Ti2Ni4AlGa in P4/mmm / PET-OMat-S (machine-learned potential) / V/N 13 Å³/atom
F3GeI in Cmc2_1, no. 36, at 3 GPa / DFT-LDA / V/N 17 Å³/atom
Al5Ni3 in C2/m, no. 12 / optPBE-vdW / V/N 14 Å³/atom
Y3Zn2Ga in P-3m1, +0.8% biaxial strain in the (0001) plane / DFT (PBEsol) / V/N 22 Å³/atom